{"formula": "ZnTe", "sg": "F-43m, No. 216", "case": "under (111)[-1-12] shear, all other stress components relaxed", "xc": "r²SCAN", "shear modulus (at small strain) [GPa]": 20}